{"formula": "Y6MgIn5", "sg": "Cmmm", "xc": "r2SCAN", "electric field gradient (EFG) Vzz at magnesium nuclei [×10²¹ V/m²]": 0.05, "(Vxx − Vyy)/Vzz at the Mg site": 0.71, "magnitude of the Mg quadrupole coupling constant [MHz]": 0.240, "highest ν_NQR(Mg) [MHz]": 0.067}
{"formula": "CsRbTcF6", "sg": "P-31c", "xc": "HSE06", "calculated direct band gap [eV]": 5.91}
{"formula": "Nb2PdGa", "sg": "P4/mmm", "xc": "r2SCAN", "spectral width of the indefinite-permittivity range [eV]": 0.00, "avg. Im ε_inter for λ from 800 to 2500 nm": 46}
{"formula": "CuCoCl3", "sg": "C2/m", "xc": "r2SCAN+U+rVV10", "dNN(Cu–Cl) [angstrom]": 2.21, "dNN(Co–Cl) [angstrom]": 2.22}
{"formula": "CeFe3(BO3)4", "sg": "R32", "xc": "HSE06", "calculated direct band gap [eV]": 2.33}
{"formula": "double perovskite Ba2DyTaO6", "sg": "Fm-3m", "xc": "r2SCAN", "dNN(Ta–O) [angstrom]": 1.99, "dNN(Dy–O) [angstrom]": 2.24, "dNN(Ba–O) [angstrom]": 2.99}
{"formula": "VCo2Ni8", "sg": "C2/m", "xc": "r2SCAN", "remark": "metallic, and in good metals electrons carry most of the heat", "bulk/shear modulus ratio": 2.20, "longitudinal acoustic velocity [km s⁻¹]": 6.27, "transverse wave speed cT [km s⁻¹]": 3.34, "Debye velocity [km s⁻¹]": 3.73, "Debye temp. [K]": 504, "lower limit of lattice thermal conductivity [W/m·K]": 1.5}
{"formula": "TiTaN2", "sg": "P4/mmm", "xc": "r2SCAN", "remark": "metallic, and in good metals electrons carry most of the heat", "bulk/shear modulus ratio": 1.86, "longitudinal acoustic velocity [km s⁻¹]": 7.30, "transverse wave speed cT [km s⁻¹]": 4.08, "Debye velocity [km s⁻¹]": 4.54, "Debye temp. [K]": 626, "lower limit of lattice thermal conductivity [W/m·K]": 1.8}
{"formula": "CuSbTe2", "sg": "R-3m", "xc": "r2SCAN+rVV10", "DOS at the Fermi level (SOC included) [per eV per atom]": 0.34}
{"formula": "Ti6RhGa5", "sg": "Immm", "xc": "r2SCAN", "average net Bader charge per Ti atom [e]": 1.05, "average net Bader charge per Rh atom [e]": -1.62, "average net Bader charge per Ga atom [e]": -0.93}
{"formula": "Hf2ZrBi", "sg": "P2_1/m", "xc": "r2SCAN", "reflectivity at 450 nm [%]": 45, "reflectivity at 550 nm [%]": 46, "reflectivity at 633 nm [%]": 49, "reflectivity at 650 nm [%]": 50}
{"formula": "YPdCu4", "sg": "P-6m2", "xc": "r2SCAN", "density of states at the Fermi energy [per eV per atom]": 0.53}
{"formula": "K2TiTeS2", "sg": "Cmcm", "xc": "r2SCAN+rVV10 shifted to the HSE06 gap", "refractive index n along [100] at λ = 589 nm": 2.58, "refractive index at 589 nm for light polarized along b": 3.32, "refractive index along the c axis at 589 nm": 3.99}
{"formula": "In2ZrBr6", "sg": "P4/mnc", "xc": "r2SCAN + SOC", "valence-band spin splitting Δv [meV]": 0.00, "valence-band spin-splitting strength αv [eV Å]": 0.00, "conduction-band spin splitting [meV]": 0.00, "CB spin-splitting coefficient α [eV Å]": 0.00}
{"formula": "Y2MgRu2", "sg": "P4/mbm", "xc": "r2SCAN", "Ru magnetic moment [μ_B]": 0.19}
{"formula": "Na4Tb3YSe8", "sg": "R-3m", "xc": "r2SCAN+rVV10", "hole effective mass mh* in the (001) plane [m₀]": 0.59, "effective hole mass along the crystallographic c axis [m₀]": 2.4}
{"formula": "V2CrMn", "sg": "Fm-3m", "xc": "r2SCAN", "μ0M [T]": 0.14, "spin polarization of the density of states at the Fermi level [%]": -60}
{"formula": "Na3ZnIn3Cl8", "sg": "R-3m", "xc": "r2SCAN+rVV10", "ΔE(VB1–VB2) [eV]": 0.00}
{"formula": "La2Ir4As3P", "sg": "P-4m2", "case": "193Ir Mössbauer spectroscopy", "xc": "r2SCAN", "mean IS (vs. metallic Ir) [mm/s]": -0.47}
{"formula": "Y2CoIr4P3", "sg": "P-4m2", "xc": "r2SCAN", "plasma frequency [eV]": 2.45, "rms Fermi velocity ⟨v_F²⟩^(1/2) [×10⁵ m/s]": 3.14, "figure of merit ρ0λ [×10⁻¹⁶ Ω m²]": 29.8, "minimum unscreened plasma frequency [eV]": 0.61, "maximum plasma frequency [eV]": 2.97, "product of bulk resistivity and mean free path (ρ0λ) along the optimal axis [×10⁻¹⁶ Ω m²]": 20.4}
{"formula": "BaIrH5", "sg": "Pna21", "xc": "HSE06", "calculated band gap [eV]": 3.65}
{"formula": "Sr(VO)2(PO4)2", "sg": "Fdd2", "xc": "r2SCAN+U", "V 3d electron count per atom (filled states)": 3.0, "normalized first moment of the occupied V 3d projected density of states about the VBM [eV]": -3.14, "P 3p electron count per atom (filled states)": 1.0, "normalized first moment of the occupied P 3p projected density of states about the VBM [eV]": -6.20, "O 2p electron count per atom (filled states)": 5.0, "normalized first moment of the occupied O 2p projected density of states about the VBM [eV]": -3.78}
{"formula": "Zr6MnSe2", "sg": "P-62m", "xc": "r2SCAN", "Im ε_inter at ħω = 3 eV": 14, "Im ε_inter at ħω = 5 eV": 8.5}
{"formula": "RbNaHfF6", "sg": "P-31c", "xc": "r2SCAN", "bulk/shear modulus ratio": 2.36, "longitudinal acoustic velocity [km s⁻¹]": 2.98, "transverse wave speed cT [km s⁻¹]": 1.55, "Debye velocity [km s⁻¹]": 1.74, "Debye temp. [K]": 194, "lower limit of lattice thermal conductivity [W/m·K]": 0.48}